First-principles data

One impact of a neutral 25 eV Ne atom on initially bare Si(100), with buckled dimers (p(2×2)), after adding 13.5 F per nm² (incident along the normal, aimed at a point 0.1 Å from the highest Si atom, on a line that passes 1.30 Å from F 0.8 Å above the top and 1.50 Å from F 0.6 Å above the top, slab at 0 K) was studied in PBEsol molecular dynamics (remark: not checked against measurements; one trajectory, not a mean), where its kinetic energy of the scattered Ne equals 5.51 eV and its fraction of incident energy retained by the reflected Ne equals 22.0 %.